Formula	Symmetry	Method	Result
Co1 Ni1 Pt1	I4mm	r²SCAN	ε2^inter(3 eV) 12; ε2^inter(5 eV) 5.4
Al1 Cr2 O6 Sc1	R3	HSE	calculated bandgap energy 4.42 eV
Bi5 Ca2 Sr5	C2/m	r2SCAN+rVV10	strontium 4d density of states at the Fermi energy per eV per strontium atom 0.13; calcium 3d density of states at the Fermi energy per eV per calcium atom 0.083; bismuth 6s density of states at the Fermi energy per eV per bismuth atom 0.002; bismuth 6p density of states at the Fermi energy per eV per bismuth atom 0.46
Fe1 O8 Pb2 Pu1	Cmmm	r2SCAN shifted to the HSE06 gap	long-wavelength index of refraction 2.35; high-frequency dielectric constant 5.51; index of refraction at 589 nm 2.50; birefringence in the long-wavelength limit 0.240; 589 nm birefringence 0.278; threshold energy for direct absorption of 1 per micrometer 2.64 eV
Ba1 Cl6 Cr1 Tl1	P-31c	r2SCAN+U+rVV10	magnetization 0.13 T
Au1 Nb1	P4/mmm	r²SCAN	average Bader volume of Nb 14.6 Å^3; average Bader volume of Au 20.1 Å^3
Ag2 Mn1 Pd5	I4/mmm	r²SCAN	elastic stiffness C11 180 GPa; elastic stiffness C12 132 GPa; elastic stiffness C13 135 GPa; elastic stiffness C33 180 GPa; elastic stiffness C44 73.6 GPa; elastic stiffness C66 72.4 GPa
Na1 Np3 O12 Rb4	I4/mmm	r2SCAN+U	E_form -2.65 eV/atom
La2 Na3 Pu1 Te6	C2/m	r2SCAN+rVV10	electric field gradient Vzz at La 1.73 ×10²¹ V/m²; quadrupole asymmetry parameter for lanthanum 0.02; magnitude of CQ(La) 8.60 MHz; highest nuclear quadrupole resonance frequency of lanthanum 1.84 MHz
B4 Ba1 Bi2 O10	P2_1/c	r²SCAN	E_form -2.39 eV/atom
Be2MnF6	C2/c	r2SCAN+U	magnetization 0.55 T
Cu1 In1 O3	R3m	r²SCAN	bare conduction-electron plasma energy Ep 1.62 eV; total solar absorptance of an opaque surface 69 %; luminous transmittance T_lum for a 10 nm thin film 63 %; spectral extent of optical hyperbolicity 0.00 eV; ⟨ε2^inter⟩ (800–2500 nm) 6.3
Li1 Ra1 S3 Y1	Cmcm	r2SCAN shifted to the HSE06 gap	long-wavelength index of refraction 2.23; high-frequency dielectric constant 4.97; index of refraction at 589 nm 2.33; birefringence in the long-wavelength limit 0.047; 589 nm birefringence 0.059; Abbe number 17
YPd2F8	C2/m	r²SCAN	N(EF) 0.11 per eV per atom
Mg1 Ni1 Sn1	P4/nmm	r²SCAN	volume 18.4 Å^3/atom
Hf1 P1 Se1	Immm	HSE	bandgap calculated with spin–orbit coupling (SOC) 0.00 eV
Cl8 Pb2 Pu1 Tl1	P2/m	r2SCAN+U	site-resolved magnetic moment (Pu) 4.72 μB
Fe1 Ta5 W4	P4/mmm	r²SCAN	logarithmic derivative of the magnetic moment with respect to volume 3.19; modulus of hydrostatic compression 245 GPa
B2 Ir5 Sc2 Ta1	P4/mbm	r²SCAN	optical absorption per unit volume of a small spherical particle in water between 400 and 700 nm 10 μm²/μm³; optical absorption per unit volume of a small spherical particle in water between 700 and 1350 nm 3.7 μm²/μm³
Mn1 O8 P2 V1	P1	r2SCAN+U shifted to the HSE06 gap	calculated absorption onset relative to the band gap 0.01 eV; threshold energy for direct absorption of 10 per micrometer 1.89 eV; direct-transition absorption coefficient α(589 nm) 2.4 per μm; limiting efficiency of a 0.5-micrometre-thick solar cell based on the direct absorption spectrum 17.0 %
La1 Pt2 Ti2	I4/mmm	r²SCAN	L* 78; CIELAB a* 2; b* 8; CIELAB chroma C* 8
Ca1 O8 Ti2 W1	C2/m	HSE	calculated bandgap energy 3.42 eV
Al2 Bi3 K3	Cmcm	r2SCAN+SOC	spin-splitting energy ΔE (VB) 0.00 meV; VB spin-splitting coefficient α 0.00 eV Å; conduction-band spin splitting Δc 0.00 meV; conduction-band spin-splitting coefficient α 0.00 eV Å
Cl7 Ga2 In1	Pna2_1	r2SCAN+rVV10 shifted to the HSE06 gap	long-wavelength index of refraction 1.84; high-frequency dielectric constant 3.37; index of refraction at 589 nm 1.88; birefringence in the long-wavelength limit 0.011; 589 nm birefringence 0.012; Abbe number 28
Ce3 Li1 Na4 S8	R-3m	r²SCAN	magnetization 0.031 T; degree of spin polarisation at the Fermi energy 100 %
Zr3Rh4P4	Immm	r²SCAN	(ρλ)_max (worst transport axis) 76.3 ×10⁻¹⁶ Ω m²
Ag2 Cl6 Cs1 Y1	R3	r2SCAN+rVV10	conduction-band density-of-states effective mass 0.42 m0; effective density of states for electrons at T = 300 K 6.9e+18 per cm³; energy separation to the next conduction band 1.02 eV; hole mass 1.9 m0; effective hole mass for density of states calculations 6.0 m0; Nv at 300 K 3.7e+20 per cm³
Ge2 Pu1	I4_1/amd	r²SCAN	calculated bandgap energy 0.00 eV
H8 N8 Na1 O12 Rh1	Fm-3	HSE	calculated bandgap energy 4.48 eV
Cs3GaSn4	Pmmn	r²SCAN	bandgap calculated with spin–orbit coupling (SOC) 0.00 eV
Ag2 Ge1 K2 S4	Fddd	r²SCAN	G 11.5 GPa; modulus of elasticity 29.8 GPa; Poisson's coefficient ν 0.30; crystal density 3.66 g cm⁻³; modulus of hydrostatic compression 24.1 GPa; universal anisotropy factor AU 0.71
Co1 O4 Pd1 Zn1	Imma	r2SCAN+U	net spin moment 0.00 μB per atom